Simulation summary

## near-interface Ge dangling bond with three Ge back-bonds at GeO₂/Ge(001), 1.5 Å into the Ge from interface 2, total charge 0, reaction: Ge• + HF → Ge-F + H
DFT-r2SCAN results
remark: one path at one site in one model; the released atom ends up bonded, not free; more than one step, with one saddle converged; not checked against measurements
reverse barrier: 0.60 eV

## amorphous In-Ga-Zn oxide (In:Ga:Zn = 1:3:2), O atom (bonded to 1 In and 2 Ga; 2.89 Å from the defect) at interstitial H (charge -1; as H on metal; nearest metals Ga at 1.5 Å, Zn at 2.6 Å, Ga at 3.0 Å, Ga at 3.0 Å and Ga at 3.1 Å)
LAK on r2SCAN geometries results
remark: such values missed their lab check; a learned potential made the glass; usually not the lowest form at this charge
quadrupole coupling C_Q of ¹⁷O: 4.47 MHz

## Mo(cyclo[CCHCHCHCHCH])(C6H6) adsorbed on Mo(111)
rev-vdW-DF2 results
net Bader charge on the adsorbate: -1.65 e
work function change on adsorption (one adsorbate per 1.55 nm²): -0.50 eV
highest harmonic wavenumber of the adsorbate: 3090 cm-1

## gaseous VI4, name: vanadium tetraiodide
CCSD(T)//ωB97X-D3(BJ) results
remark: not checked against measurements; a large triples correction; probably a little low, as the bonds to iodine come out too short
vertical electron affinity: 3.35 eV

## amorphous InGaZnO4 of low density (4.75 g/cm³), O atom (neighbours Ga at 1.83 Å (which has 3 O), In at 2.03 Å (5 O), Zn at 2.10 Å (4 O); 3.14 Å from the defect) at an O vacancy (charge 0; the missing O was bonded to 1 In, 1 Ga and 1 Zn; nearest metals In at 1.6 Å, Ga at 1.7 Å, Zn at 1.8 Å, In at 3.7 Å and Zn at 4.0 Å)
r2SCAN ΔSCF results
remark: not checked against measurements; a learned potential made the glass
core-level O 1s binding-energy shift (relative to its element's mean in the defect-free film): -0.46 eV

## amorphous oxide with a metal composition of In:Ga:Zn = 4:2:3, Zn atom (bonded to 5 O; 3.75 Å from the defect) at interstitial H (charge -1; as H on metal; nearest metals In at 1.8 Å, Zn at 2.3 Å, In at 2.8 Å, Zn at 3.0 Å and Zn at 3.1 Å)
DFT-r2SCAN results
remark: such values missed their lab check; a learned potential made the glass; usually not the lowest form at this charge
quadrupole coupling C_Q of ⁶⁷Zn: -9.8 MHz
field-gradient asymmetry η: 0.41

## alpha-vanadium pentoxide
rev-vdW-DF2 results
remark: has imaginary modes
energy of a P21/m structure above this one: 0.005 eV/atom
energy of a Pnma structure above this one: 0.003 eV/atom

## aluminum nitride, N_Al defect, lowest-energy structure taken separately for each charge
DFT-r2SCAN results
remark: not checked against measurements
lowest principal value of the elastic dipole (positive if it expands the crystal) (charge +1, Fermi level at the valence band top): -15.6 eV
middle principal value of the elastic dipole (positive if it expands the crystal) (charge +1, Fermi level at the valence band top): -9.6 eV
highest principal value of the elastic dipole (positive if it expands the crystal) (charge +1, Fermi level at the valence band top): 1.9 eV

## reaction Si(CH3)(N(C(CH3)(NCH3))(CH3))* → Me-amd* + SiCH3* on Ni(111), Me-amd: N,N'-dimethylacetamidinate
rev-vdW-DF2 results
remark: this method missed its lab check
activation barrier from the adsorbed reactant: 0.21 eV

## amorphous WO₃ with an OH density of 4.1 nm⁻², as a model of native W oxide, 3-hexyne adsorbed, 1.46 nm² supercell
optB88-vdW//r2SCAN+rVV10 results
remark: not checked against measurements; one patch of a glass that a learned potential made
molecular adsorption energy (negative if bound): -1.04 eV

## zirconium nitride [Fm-3m, No. 225], vacancy-mediated Al diffusion, Zr-site substitutional–vacancy pair, vacancy also on the Zr site
HSE06 on r2SCAN geometries results
remark: not checked against measurements; a hybrid on so coarse a k-mesh is unreliable in a metal; activation energies built on it missed their lab check
migration barrier (in all three dimensions): 4.04 eV

## reaction Ru(dmpd)* + O* → Ru(CH3C(CH2)CC(CH2)CH3)* + OH* on Ru(10-11), dmpd: 2,4-dimethylpentadienyl
harmonic transition-state theory on RPBE//rev-vdW-DF2 results
log10 of the forward rate constant in s⁻¹ (200 °C, per site at unit coverages): -2.4
log10 of the forward rate constant in s⁻¹ (300 °C, per site at unit coverages): 0.4
log10 of the forward rate constant in s⁻¹ (400 °C, per site at unit coverages): 2.4
log10 of the backward rate constant in s⁻¹ (300 °C, per site at unit coverages): 5.8

## NiSi₂ thermal ALD (Ni(CH2CHCH2)Cp/purge/Si₂H₆/purge) on Si-terminated NiSi₂(111), doses: 10 Pa for 2 s then 100 Pa for 10 s, with 5 s purges
a mean-field microkinetic model on optB88-vdW//rev-vdW-DF2 (worse than guessing on published processes) results
remark: this model missed its lab check; growth from the precursor alone may be false; the model has no sink for the precursor's carbon, so any that stays limits growth; no sign that the precursor is stable
highest temperature of the ALD window (scanned from 50 to 400 °C): 400 °C

## gas-phase metathesis of TaF₅ with SiH₃N(CH₃)₂ to form Ta(N(CH₃)₂)F₄ and SiH₃F
ωB97X-D3(BJ) results
Ta-F distance (reacting bond in the first reactant): 1.85 Å
Ta-F Mayer bond order (reacting bond in the first reactant): 1.07
Hirshfeld charge on the Ta in the first reactant: 1.04 e
Si-N distance (reacting bond in the second reactant): 1.72 Å
Si-N Mayer bond order (reacting bond in the second reactant): 1.11
Hirshfeld charge on the Si in the second reactant: 0.34 e

## the reaction Ni(CH2CHCH2)Cp(g) + 2 SiH3Cl(g) → NiSi(s) + 8/5 CpH(g) + SiCl2(g) + 16/5 H2(g)
ωB97M-V with measured sublimation enthalpies and rev-vdW-DF2's formation energy of the solid results
remark: this method missed its lab check
reaction enthalpy at 298 K: -0.69 eV

## SiOₓ glass (x = 1.75, simulated as Si₄₀O₇₀), reaction Si-Si + HF → Si-F + H-Si of one molecule with one Si-Si bond, at one 2.37 Å bond selected for low transition-state energy, attacked Si coordinated by 3 O and 1 Si, leaving Si by 3 O and 1 Si, its other bonds at 107°, 110° and 112° to the breaking bond
PBE0-D3(BJ) on r2SCAN+rVV10 geometries results
remark: barely checked against measurements; the glass is a bond-switching model; other bonds change too; probably about 0.2 eV too low, to judge by coupled cluster on molecules; the highest of 2 saddles; a higher saddle may lie on the way
transition-state energy (relative to the free gas and the empty glass): 1.32 eV
activation barrier (from the molecule's lowest state beside the bond): 1.69 eV

## HfZrO4 [P21], interstitial As, an ordered alloy
r2SCAN with HSE06 band edges results
remark: a lower state may be missing
highest stable charge: 5 e

## calcium fluoride [Fm-3m, No. 225], La_Ca defect, Δμ_i = 0 for all elements, relative to the elemental phases
DFT-HSE06 results
remark: a hybrid suits this metal reservoir poorly; not checked against measurements
formation energy with Fermi level in mid gap: -1.54 eV
most stable charge with Fermi level in mid gap: 1 e
formation energy with Fermi level at valence band top (charge +1): -6.26 eV

## gas-phase electron-impact dissociative ionization Zn(OH) + e⁻ → OH⁺ + Zn + 2e⁻
CCSD(T)//ωB97X-D3(BJ) results
remark: not checked against measurements
thermochemical threshold energy at 0 K: 14.76 eV

## clean cobalt (0001) surface, reaction MoOF4 → MoF4* + O*, 0.84 nm² supercell
r2SCAN+rVV10 results
remark: not checked against measurements; a structure isn't fully relaxed
reaction energy (from the separated reactants to the adsorbed products): -1.64 eV

## gaseous Cu(OAc)⁺, doublet, cation of: (acetato)copper
ωB97X-D3(BJ) results
Cu-O distance (center to ligand): 1.916 Å
O-Cu-O angle: 67 degrees

## gas-phase reaction W(PF3)4 → W(PF3)3 + PF3
a collision-limit estimate on PBE0-D3(BJ) results
remark: not checked against measurements
log10 of an upper bound on the high-pressure rate constant in s⁻¹ (200 °C): -1.4
log10 of an upper bound on the high-pressure rate constant in s⁻¹ (300 °C): 2.2
log10 of an upper bound on the high-pressure rate constant in s⁻¹ (400 °C): 4.6

## TaN [P-6m2], Si migration by the vacancy mechanism, on Ta's site, paired with a vacancy of Ta
optB86b-vdW on r2SCAN geometries results
remark: not checked against measurements; a structure wasn't relaxed in its final electronic state; activation energies built on it missed their lab check
migration barrier (within the (001) plane): 3.69 eV
upper bound on the migration barrier (in all three dimensions): 4.72 eV
top of the highest hop in which the guest moves (above the lowest guest-vacancy pair): 3.69 eV

## AuAl2 [Fm-3m], Cl trapped at a vacancy of Au, Cl next to 8 Al, including the vacancy's formation, Cl taken from HCl with release of H2, removed Au referred to the pure element
PBEsol on rescaled r2SCAN geometries results
remark: not checked against measurements
solution energy (without zero-point energy): 3.44 eV